Simulation summary

| compound | case | functional | remark | interplanar spacing of cation planes 7 and 8, indexed from the surface the polarization points toward [Å] |
|---|---|---|---|---|
| unsupported 8-cation-layer (011) slab cleaved from ferroelectric o-HfO2 (Pca21) | polar c axis, bare surfaces | r2SCAN+rVV10 | not checked against measurements; it may have no barrier to the lower form; only metastable | 1.459 |